Computed values

Within PET-MAD-S 1.6 (machine-learned potential), YNbGe (No. 139) (remark: without LO-TO splitting) is found to have a top optical phonon of 214 cm-1.